Calculated properties

AlGaIn2Se6 (R3m), 1 + 1 superlattice
functional: r2SCAN
m<sub>e</sub>*: 0.16 m0

Zr<sub>2</sub>Cu<sub>2</sub>AgNaS<sub>6</sub> (C2/m), 2 + 2 superlattice
functional: PBEsol
remark: doubtful
m<sub>e</sub>*: 0.53 m0

PbCaP<sub>2</sub> (I-42d)
functional: PBEsol
remark: doubtful: it relaxed to a cell whose proportions differ from the given one's by over 8%
m<sub>e</sub>*: 0.62 m0

PdLuLiGe (F-43m)
functional: LDA (VWN)
m<sub>e</sub>*: 0.30 m0

Sn<sub>2</sub>CaS<sub>3</sub> (P-3m1)
functional: HLE17
m<sub>e</sub>*: 0.32 m0

cubic BAs (F-43m)
functional: LDA
m<sub>e</sub>*: 0.29 m0

Sn<sub>2</sub>In<sub>2</sub>SrBaH<sub>2</sub> (Pm), 1 + 1 superlattice
functional: r2SCAN
m<sub>e</sub>*: 0.24 m0

copper(III) oxide (Fdd2)
functional: r2SCAN
m<sub>e</sub>*: 1.09 m0